Computed values

GaCoFeSi in F-43m, #216
functional: r²SCAN
highest spin moment in any atom-centred sphere: 1.19 Bohr magnetons